Calculated properties

Crystal & Symmetry & Case & Method & Remark & Formation energy [eV] \\
\hline
Pt$_9$Sn$_2$Sb & P4/mmm, no. 123 & neutral N interstitial, 24-atom supercell, elemental reference states & DFT-HSE06 & doubtful: it includes the strain energy of another functional's geometry & 4.49 \\
In$_4$Ga$_4$PSb$_7$ & Pm, no. 6 & neutral P on the Sb site (site 4 of 7), 32-atom supercell, elemental reference states & DFT-r2SCAN & - & -0.13 \\
Ta$_5$Ru$_6$Ni & Immm, no. 71 & neutral Ni on the Ru site (next to 1 Ni, 5 Ru and 7 Ta), 24-atom supercell, elemental reference states & DFT-r2SCAN & - & 0.64 \\
Ca4RhPd3 & P4/mmm & neutral Pd-on-Rh antisite, 32-atom cell, from the pure elements & SevenNet-0 (machine-learned potential) & - & -0.73 \\
InCrO$_3$ & R$\bar{3}$, no. 148 & neutral H interstitial, 40-atom supercell, elemental reference states & DFT-r2SCAN & - & 1.89 \\
Ti$_4$Cu$_3$O$_{12}$ & Im$\bar{3}$, no. 204 & neutral O self-interstitial, 38-atom supercell, elemental reference states & OFR2 & doubtful: it includes the strain energy of another functional's geometry & 1.50 \\
Sr$_2$Rh$_4$AgSn$_3$ & P$\bar{4}$m2, no. 115 & neutral Sn vacancy defect (4-fold site), 30-atom supercell, elemental reference states & DFT-HSE06 & doubtful: it includes the strain energy of another functional's geometry & 2.80 \\
CuAl$_7$ & P1, no. 1 & neutral Cu on the Al site (next to 12 Al), supercell size: 32 atoms, chemical potential limit: Al-rich & DFT (LDA) & doubtful: it includes the strain energy of another functional's geometry & 0.04 \\
YMnVSi$_2$ & I$\bar{4}$m2, no. 119 & neutral Si on the Mn site, 25-atom supercell, elemental reference states & DFT-r2SCAN & doubtful & 0.74 \\
MgCd$_4$Se$_2$Te$_3$ & Cm, no. 8 & neutral Te on the Cd site (site 4 of 4), 30-atom supercell, elemental reference states & PET-OMat-S (machine-learned potential) & - & 2.24 \\
WMn2 & Fd-3m & neutral W vacancy, 24-atom cell, W-rich & DFT-PBEsol & - & 4.05 \\
LaHf2Ir2 & I4/mmm & neutral Ir vacancy, 25-atom cell, from the pure elements & r²SCAN+SOC & doubtful: it includes the strain energy of another functional's geometry & 4.41 \\
RhNi$_5$In$_3$Sn$_3$ & Pmm2, no. 25 & neutral Sn vacancy defect (next to 3 In, 4 Ni and 2 Rh), 24-atom supercell, elemental reference states & DFT-HSE06 & doubtful: it includes the strain energy of another functional's geometry & 2.18 \\
CoAl$_5$ & I4/mcm, no. 140 & neutral Co self-interstitial, supercell size: 24 atoms, chemical potential limit: Al-rich & DFT-PBEsol & - & 0.86 \\
Sc$_3$Ir$_2$Co & P$\bar{3}$m1, no. 164 & neutral Ir vacancy defect (site 1 of 3), 36-atom supercell, elemental reference states & vdW-DF2 & doubtful: it includes the strain energy of another functional's geometry & 2.59 \\
Ag$_2$Cu$_7$ & C2/m, no. 12 & neutral N interstitial, supercell size: 27 atoms, chemical potential limit: Ag-rich & DFT-HSE06 & doubtful: it includes the strain energy of another functional's geometry & 2.24 \\